DFT results

compound	space group	case	method	zinc-67 nuclear quadrupole coupling constant (NQCC) [MHz]	Voronoi spin population of the atom [electrons]
wurtzite ZnO	P63mc	Cu on Zn's site next to Mg on Zn's site, charge 0, spin 1/2, about C1 symmetry, nucleus: Zn with 4 O at 1.96 to 1.99 Å, 3.17 Å from the atom with the most spin	DD-PBE0 on HSE06 geometries	4.98	0.001